We ran PET-OMat-S (machine-learned potential) on the (110) surface of quaternary Heusler MnRhCoSn [F-43m] (6.4 Å film) and found that its specific surface energy is 1.51 J m⁻².